Calculated properties

DFT (PBEsol) run on alpha-quartz SiO₂(10-10) slab, film thickness 5.7 Å finished: ionization energy = 8.62 eV; vs lab value: SiO2 (amorphous): ionisation energy = 9.4 eV
HSE06@PBE run on antifluorite K2PtCl6 (Fm-3m), (111) surface, 5.8 Å film finished: ionization energy = 7.85 eV
DFT (PBE) run on LaYO3 (P3m1), (11-20) surface, 5.7 Å film finished: ionization energy = 3.83 eV
HSE06 hybrid DFT run on rock salt YN(110) slab (Fm-3m), film thickness 6.9 Å finished: ionization energy = 3.38 eV